Computed values

When a Ga atom (bonded to 3 O at 1.80 to 1.87 Å and 1 F at 1.91 Å; bonded to the added F; 0.4 Å into the amorphous InGaZn4O7 from the interface) at an O vacancy with added F (charge +1; 0.3 Å into the amorphous InGaZn4O7 from the interface) in a stack of amorphous HfO₂ on an amorphous InGaZn₄O₇ substrate is calculated with HSE06 ΔSCF (remark: atoms' shifts narrowly missed their lab check; one small model of the interface), the ΔBE(Ga 2p) vs. the interior mean of defect-free amorphous InGaZn₄O₇ is 0.45 eV.
We ran r2SCAN ΔSCF on a Ga atom (with a share of the trapped electrons; neighbours O at 1.94, 1.96, 2.00 and 2.28 Å; nearest metal Ga at 2.54 Å; 1.53 Å from the defect) at an O vacancy (charge 0; the missing O was bonded to 3 Ga; nearest metals Ga at 1.5 Å, Ga at 1.7 Å, Ga at 2.0 Å, Ga at 2.8 Å and Ga at 3.1 Å) in amorphous Ga₂O₃ (remark: not checked against measurements; a learned potential made the glass) and found that its Ga 2p XPS binding energy shift vs. the mean over Ga atoms in the defect-free film is -0.38 eV.
We ran r2SCAN ΔSCF on a Ga atom (neighbours O at 1.83, 1.86 and 1.95 Å; H at 1.57 Å; nearest metal In at 3.02 Å; 1.57 Å from the defect) at interstitial H (charge -1; as H on metal; nearest metals Ga at 1.6 Å, Zn at 2.4 Å, In at 2.7 Å, In at 3.3 Å and In at 3.3 Å) in non-crystalline In–Ga–Zn oxide with [In]:[Ga]:[Zn] = 2:1:1 (remark: not checked against measurements; a learned potential made the glass; usually not the lowest form at this charge; without the cell's charged background, about 0.2 eV higher per unit of positive charge) and found that its Ga 2p XPS binding energy shift vs. the mean over Ga atoms in the defect-free film is -0.10 eV.
When a Ga atom (neighbours O at 1.96, 1.97, 2.00 and 2.01 Å; H at 1.58 Å; nearest metal Zn at 2.93 Å; 1.58 Å from the defect) at interstitial H (charge -1; as H on metal; nearest metals Ga at 1.6 Å, In at 2.7 Å, Ga at 2.7 Å, Ga at 2.9 Å and Zn at 2.9 Å) in InGaZnO₄ (amorphous, low density, 5.24 g/cm³) is calculated with LAK ΔSCF on r2SCAN geometries (remark: not checked against measurements; a learned potential made the glass; usually not the lowest form at this charge; without the cell's charged background, about 0.2 eV higher per unit of positive charge), the Ga 2p XPS binding energy shift vs. the mean over Ga atoms in the defect-free film is -0.01 eV.
We ran LAK ΔSCF on r2SCAN geometries on a Ga atom (with a share of the trapped electrons; neighbours O at 1.90, 1.92 and 1.97 Å; nearest metal Ga at 2.80 Å; 1.55 Å from the defect) at an O vacancy (charge 0; the missing O was bonded to 2 In and 2 Ga; nearest metals Ga at 1.5 Å, Ga at 1.7 Å, In at 2.3 Å, In at 2.4 Å and Ga at 3.4 Å) in non-crystalline In–Ga–Zn oxide with [In]:[Ga]:[Zn] = 4:1:1 (remark: not checked against measurements; a learned potential made the glass; the structure isn't a minimum in HSE06) and found that its Ga 2p XPS binding energy shift vs. the mean over Ga atoms in the defect-free film is -0.21 eV.
We ran r2SCAN ΔSCF on a Ga atom (neighbours O at 1.84, 1.85 and 1.88 Å; H at 1.54 Å; nearest metal Ga at 3.02 Å; 1.54 Å from the defect) at interstitial H (charge -1; as H on metal; nearest metals Ga at 1.5 Å, Zn at 2.5 Å, In at 2.5 Å, Ga at 3.0 Å and Zn at 3.4 Å) in non-crystalline In–Ga–Zn oxide with [In]:[Ga]:[Zn] = 1:3:2 (remark: not checked against measurements; a learned potential made the glass; usually not the lowest form at this charge; without the cell's charged background, about 0.2 eV higher per unit of positive charge) and found that its Ga 2p XPS binding energy shift vs. the mean over Ga atoms in the defect-free film is -0.72 eV.
When a Ga atom (neighbours O at 1.81, 1.85, 1.89 and 1.90 Å; nearest metal In at 3.29 Å) in non-crystalline In–Ga–Zn oxide with [In]:[Ga]:[Zn] = 3:1:2 (melt-quench model no. 5, without defects) is calculated with r2SCAN ΔSCF (remark: not checked against measurements; a learned potential made the glass), the Ga 2p XPS binding energy shift vs. the mean over Ga atoms in the defect-free film is -0.02 eV.
When a Ga atom (with a share of the trapped electrons; neighbours O at 1.84, 1.89 and 1.95 Å; nearest metal Zn at 2.34 Å; 2.46 Å from the defect) at an O vacancy holding one H (charge -1; as H on metal; the missing O was bonded to 2 Ga and 1 Zn; nearest metals Ga at 1.7 Å, Zn at 1.8 Å, Ga at 2.5 Å, Zn at 3.1 Å and Zn at 3.3 Å) in amorphous Ga-Zn oxide (Ga:Zn = 1:5) is calculated with r2SCAN ΔSCF (remark: not checked against measurements; a learned potential made the glass; metals trap two of the electrons, and in HSE06 such forms are almost never as stable as charge +1; without the cell's charged background, about 0.2 eV higher per unit of positive charge), the Ga 2p XPS binding energy shift vs. the mean over Ga atoms in the defect-free film is -0.43 eV.
When a Ga atom (with a share of the trapped electrons; neighbours O at 1.86, 1.87 and 1.96 Å; nearest metal Zn at 2.47 Å; 4.33 Å from the defect) at an O vacancy holding one H (charge -1; as H on metal; the missing O was bonded to 2 In and 2 Zn; nearest metals Zn at 2.0 Å, In at 2.1 Å, In at 2.3 Å, Zn at 2.4 Å and Ga at 2.7 Å) in amorphous In-Ga-Zn oxide (In:Ga:Zn = 2:1:2) is calculated with r2SCAN ΔSCF (remark: not checked against measurements; a learned potential made the glass; it may ionize in a larger cell; metals trap two of the electrons, and in HSE06 such forms are almost never as stable as charge +1; without the cell's charged background, about 0.2 eV higher per unit of positive charge), the Ga 2p XPS binding energy shift vs. the mean over Ga atoms in the defect-free film is -0.60 eV.
When a Ga atom (bonded to 4 O at 1.83 to 1.88 Å; 5.2 Å into the β-Ga2O3 from the interface) in a stack of amorphous SiO2 on β-Ga2O3(-201) is calculated with PBEsol ΔSCF on HSE06 geometries (remark: atoms' shifts narrowly missed their lab check; one small model of the interface), the Ga 2p core-level shift (CLS) referenced to the mean binding energy within the β-phase Ga₂O₃ is 0.07 eV, the initial-state part of the Ga 2p shift (relative to the mean line inside the β-Ga2O3) is 0.16 eV and the final-state (screening) part of the Ga 2p shift (relative to the mean line inside the β-Ga2O3) is -0.09 eV.
When a Ga atom (neighbours O at 1.85, 1.85 and 1.91 Å; H at 1.55 Å; nearest metal Ga at 2.73 Å; 1.55 Å from the defect) at interstitial H (charge -1; as H on metal; nearest metals Ga at 1.5 Å, Ga at 2.0 Å, Ga at 3.2 Å, Zn at 3.3 Å and Ga at 3.6 Å) in amorphous GaZnO_x (Ga/Zn = 5/1) is calculated with HSE06 ΔSCF on r2SCAN geometries (remark: not checked against measurements; a learned potential made the glass; usually not the lowest form at this charge; includes a lasting rearrangement of the glass; without the cell's charged background, about 0.2 eV higher per unit of positive charge), the Ga 2p XPS binding energy shift vs. the mean over Ga atoms in the defect-free film is -0.04 eV.
We ran HSE06 ΔSCF on r2SCAN geometries on the Sn_{Ga}–O_{N} complex in GaN (charge 0, atom: Ga with 1 O at 1.91 Å and 3 N at 1.94 to 1.95 Å, 1.9 Å from the defect) (remark: such values missed their lab check, which had only other elements) and found that its Ga 2p core-level binding energy shift from the defect-free crystal is 0.19 eV.
We ran LAK ΔSCF on r2SCAN geometries on a Ga atom (neighbours O at 1.79, 1.84 and 1.85 Å; H at 1.60 Å; nearest metal Ga at 2.98 Å; 1.6 Å from the defect) at an O vacancy holding one H (charge +1; as H on metal; the missing O was bonded to 2 In and 1 Ga; nearest metals Ga at 1.7 Å, In at 2.1 Å, In at 2.8 Å, Ga at 3.1 Å and Ga at 3.2 Å) in amorphous InGaO_x (In/Ga = 1/1) (remark: not checked against measurements; a learned potential made the glass; without the cell's charged background, about 0.2 eV higher per unit of positive charge) and found that its Ga 2p XPS binding energy shift vs. the mean over Ga atoms in the defect-free film is 0.27 eV.
We ran r2SCAN ΔSCF on a Ga atom (neighbours O at 1.83, 1.83 and 1.84 Å; H at 1.63 Å; nearest metal Ga at 2.79 Å; 1.63 Å from the defect) at an O vacancy holding one H (charge +1; as H on metal; the missing O was bonded to 2 Ga and 2 Zn; nearest metals Ga at 1.8 Å, Zn at 2.0 Å, Ga at 2.5 Å, Zn at 2.7 Å and Zn at 2.9 Å) in amorphous GaZnO_x (Ga/Zn = 1/1) (remark: not checked against measurements; a learned potential made the glass; without the cell's charged background, about 0.2 eV higher per unit of positive charge) and found that its Ga 2p XPS binding energy shift vs. the mean over Ga atoms in the defect-free film is 0.03 eV.
When a Ga atom (with a share of the trapped electrons; neighbours O at 1.90, 1.99, 2.00 and 2.20 Å; nearest metal Zn at 2.45 Å; 2.6 Å from the defect) at interstitial H (charge -1; as a hydroxyl; nearest metals Ga at 2.5 Å, Ga at 2.6 Å, Ga at 2.6 Å, Ga at 2.6 Å and In at 2.6 Å) in non-crystalline In–Ga–Zn oxide with [In]:[Ga]:[Zn] = 1:2:1 is calculated with r2SCAN ΔSCF (remark: not checked against measurements; a learned potential made the glass; metals trap two of the electrons, and in HSE06 such forms are almost never as stable as charge +1; without the cell's charged background, about 0.2 eV higher per unit of positive charge), the Ga 2p XPS binding energy shift vs. the mean over Ga atoms in the defect-free film is -0.85 eV.
When a Ga atom (neighbours O at 1.81, 1.84, 1.86 and 1.88 Å; nearest metal Zn at 2.79 Å; 2.88 Å from the defect) at an O vacancy (charge +2; the missing O was bonded to 2 Ga and 2 Zn; nearest metals Zn at 1.6 Å, Zn at 2.1 Å, Ga at 2.4 Å, Ga at 2.9 Å and Zn at 3.1 Å) in amorphous GaZnO_x (Ga/Zn = 1/2) is calculated with LAK ΔSCF on r2SCAN geometries (remark: not checked against measurements; a learned potential made the glass; includes a lasting rearrangement of the glass; without the cell's charged background, about 0.2 eV higher per unit of positive charge), the Ga 2p XPS binding energy shift vs. the mean over Ga atoms in the defect-free film is 0.14 eV.
When a Ga atom (with a share of the trapped electrons; neighbours O at 1.86, 1.89 and 1.91 Å; nearest metal Ga at 2.50 Å; 1.34 Å from the defect) at an O vacancy (charge 0; the missing O was bonded to 2 Ga and 1 Zn; nearest metals Ga at 1.3 Å, Ga at 1.7 Å, Zn at 2.3 Å, Ga at 3.1 Å and Zn at 3.1 Å) in non-crystalline In–Ga–Zn oxide with [In]:[Ga]:[Zn] = 1:3:6 is calculated with HSE06 ΔSCF on r2SCAN geometries (remark: not checked against measurements; a learned potential made the glass), the Ga 2p XPS binding energy shift vs. the mean over Ga atoms in the defect-free film is -0.37 eV.
When a Ga atom (neighbours O at 1.81, 1.83 and 1.90 Å; H at 1.59 Å; nearest metal Ga at 3.07 Å; 1.59 Å from the defect) at interstitial H (charge -1; as H on metal; nearest metals Ga at 1.6 Å, In at 2.2 Å, Ga at 3.0 Å, Zn at 3.0 Å and Ga at 3.3 Å) in non-crystalline In–Ga–Zn oxide with [In]:[Ga]:[Zn] = 2:3:1 is calculated with LAK ΔSCF on r2SCAN geometries (remark: not checked against measurements; a learned potential made the glass; usually not the lowest form at this charge; includes a lasting rearrangement of the glass; without the cell's charged background, about 0.2 eV higher per unit of positive charge), the Ga 2p XPS binding energy shift vs. the mean over Ga atoms in the defect-free film is -0.32 eV.
When a Ga atom (neighbours O at 1.83, 1.87 and 1.88 Å; H at 1.54 Å; nearest metal In at 3.22 Å; 1.54 Å from the defect) at interstitial H (charge -1; as H on metal; nearest metals Ga at 1.5 Å, Ga at 2.6 Å, Ga at 2.9 Å, In at 2.9 Å and In at 3.3 Å) in amorphous InGaO_x (In/Ga = 2/1) is calculated with LAK ΔSCF on r2SCAN geometries (remark: not checked against measurements; a learned potential made the glass; usually not the lowest form at this charge; includes a lasting rearrangement of the glass; without the cell's charged background, about 0.2 eV higher per unit of positive charge), the Ga 2p XPS binding energy shift vs. the mean over Ga atoms in the defect-free film is -0.68 eV.
We ran LAK ΔSCF on r2SCAN geometries on a Ga atom (neighbours O at 1.89, 1.92, 2.04 and 2.05 Å; H at 1.62 Å; nearest metal Ga at 3.09 Å; 1.62 Å from the defect) at an O vacancy holding one H (charge +1; as H on metal; the missing O was bonded to 1 In and 2 Ga; nearest metals Ga at 1.8 Å, In at 2.2 Å, Ga at 2.3 Å, Ga at 3.4 Å and Ga at 3.7 Å) in amorphous InGaO_x (In/Ga = 1/5) (remark: not checked against measurements; a learned potential made the glass; without the cell's charged background, about 0.2 eV higher per unit of positive charge) and found that its Ga 2p XPS binding energy shift vs. the mean over Ga atoms in the defect-free film is 0.21 eV.
When a Ga atom (bonded to 3 As at 2.57 to 2.81 Å; 2.7 Å from the defect's centre; 2.4 Å into the In0.5Ga0.5As from the interface) at O on As's site with added H (charge 0; 4.4 Å into the In0.5Ga0.5As from the interface) in a stack of Al₂O₃ on the As-terminated (001) face of In₀.₅Ga₀.₅As is calculated with r2SCAN ΔSCF on HSE06 geometries (remark: atoms' shifts narrowly missed their lab check; one small model of the interface; the alloy is an ordered stand-in), the Ga 2p core-level shift relative to the same atom in the defect-free structure is -0.82 eV.
We ran HSE06 ΔSCF on a Ga atom (bonded to 1 H at 1.54 Å and 3 O at 1.81 to 1.87 Å; bonded to the added H; 2.8 Å into the amorphous SiO2 from the interface at the N face (000-1) of GaN) at interstitial H (charge -1; 4.0 Å into the amorphous SiO2 from the interface at the N face (000-1) of GaN) in a stack of SiO2 on the polar faces of GaN (remark: atoms' shifts narrowly missed their lab check; one small model of the interface; atoms move off their sites; includes this model's interface dipole) and found that its Ga 2p XPS chemical shift relative to the average binding energy inside defect-free GaN is -1.24 eV.
When a Ga atom (bonded to 3 N at 1.98 to 2.01 Å and 1 Si at 2.52 Å; 0.0 Å from the defect's centre; 0.5 Å into the GaN from the interface at the Ga face (0001) of GaN) at a Ga dangling bond (backed by three N) (charge -1; 0.5 Å into the GaN from the interface at the Ga face (0001) of GaN) in a stack of Si₃N₄/GaN structure with polar interfaces is calculated with r2SCAN ΔSCF on HSE06 geometries (remark: atoms' shifts narrowly missed their lab check; one small model of the interface; the defect has rebonded away from its first site), the Ga 2p core-level shift relative to the same atom in the defect-free structure is -0.46 eV.
When a Ga atom (bonded to 4 O at 1.83 to 1.87 Å; 5.2 Å into the β-Ga2O3 from the interface) in a stack of a-Al₂O₃/β-Ga₂O₃(2̄01) is calculated with HSE06 ΔSCF (remark: atoms' shifts narrowly missed their lab check; one small model of the interface; the glass has partly ordered), the Ga 2p core-level shift (CLS) referenced to the mean binding energy within the β-phase Ga₂O₃ is -0.11 eV.